Calculations on a Ga atom (with a share of the trapped electrons; neighbours O at 1.90, 1.92 and 1.92 Å; nearest metal Zn at 2.45 Å; 1.6 Å from the defect) at an O vacancy (charge 0; the missing O was bonded to 1 Ga and 2 Zn; nearest metals Zn at 1.6 Å, Ga at 1.6 Å, Zn at 2.2 Å, Zn at 2.6 Å and Ga at 3.3 Å) in amorphous In-Ga-Zn oxide (In:Ga:Zn = 1:3:6) with DFT-r2SCAN (remark: such values missed their lab check; a learned potential made the glass) yield a nuclear quadrupole coupling constant C_Q of ⁷¹Ga of -22.8 MHz and a ηQ of 0.25.
With LAK on r²SCAN geometries, we obtain for an O atom (neighbours Ga at 1.88 Å (which has 4 O), In at 2.04 Å (4 O), In at 2.19 Å (4 O); 3.09 Å from the defect) at an O vacancy (charge +2; the missing O was bonded to 1 In, 1 Ga and 1 Zn; nearest metals In at 2.4 Å, Zn at 2.5 Å, Ga at 3.0 Å, Ga at 3.4 Å and Zn at 3.8 Å) in low-density a-InGaZnO4 (ρ = 4.75 g/cm³) (remark: such values missed their lab check; a learned potential made the glass; includes a lasting rearrangement of the glass) an oxygen-17 quadrupolar coupling C_Q of 4.41 MHz and a ηQ of 0.80.
Calculations on the etch step (*O)(*Si)(*SiF)SiF + F(g) → (*Si)(*SiF)SiF2 + *O• (F• breaking the Si-O back bond, from the Si side; O inserted in one of its back bonds) on Si(100) 2×1 with both atoms of every dimer bearing one F (1.18 nm^2 surface supercell) with HSE06-D3(BJ)//r²SCAN+rVV10 (remark: not checked against measurements; other bonds change too) yield a reaction energy relative to the separated reactants of -2.64 eV and a reaction energy relative to the separated reactants, at the most favorable site found of -2.62 eV.
With DFT-r2SCAN, we obtain for vacancy-mediated ruthenium diffusion in molybdenum monocarbide (MoC) (space group P-6m2, no. 187) (substitutional on the Mo site, paired with V_Mo) a Bader charge on Ru at the saddle point of 0.60 e, a Ru magnetic moment at the saddle point of 0.0 μB, a relaxation volume at the saddle point of -0.9 Å3 and a d_min(Ru-C) at the TS of 2.13 angstrom.
Calculations on CHCHCHC* dissociation to CCHCHC* + H* at the (110) surface of molybdenum with rev-vdW-DF2 yield a C-H separation at the saddle point for the dissociating bond of 1.52 angstrom, an abs(ν_imag) at the TS, rigid slab of 1037 cm-1, a net QTAIM charge on the adsorbate in the transition state of -1.88 e and a ΔZPE‡ (forward) of -0.13 eV.
With DFT (LDA), we obtain for antipolar o-Hf0.5Zr0.5O2 (Pbca) with 6.25% Ga cation substitution compensated by 1.56% vacancies on the O sublattice (no applied stress, one SQS realization with cell contents Hf15Zr15Ga2O63) (remark: not checked against measurements) a calculated band gap Eg (counting any defect levels) of 3.6 eV.
With DFT-r2SCAN, we obtain for In2O3 (Ia-3) doped on In sites at an atomic ratio Nb/(Nb + In) = 6.25% (1.9×10²¹ cm⁻³) (periodic array of neutral dopants, site beside 6 O, at the undoped r2SCAN lattice, site symmetry 2) (remark: not checked against measurements; another form is close in energy, and other methods may prefer it) a mean radius R1 of the first coordination shell of Nb of 2.073 angstrom, a shortest distance from Nb to an atom in its first coordination shell of 1.994 angstrom, a largest distance from Nb to a nearest neighbor of 2.207 angstrom, an off-centre displacement of niobium of 0.04 angstrom, a total moment μ_tot per dopant of 0.88 μB and a mean NN distance dNN of the replaced atom (undoped host) of 2.189 angstrom.
With DFT-PBEsol, we obtain for wurtzite-type Al0.75Sc0.25N substituted with magnesium on 12.5% of the cation sites and compensating nitrogen vacancies on 4.17% of the nitrogen sites (zero external stress, random alloy modelled by one Al30Sc12Mg6N46 SQS, no domain walls) (remark: not checked against measurements) a piezoelectric stress coefficient e33 of 2.68 C/m2, a piezoelectric stress coefficient e31 of -0.66 C/m2, a piezoelectric stress coefficient e15 of -0.23 C/m2 and a piezoelectric stress constant e31,f of a clamped thin film of -2.52 C/m2.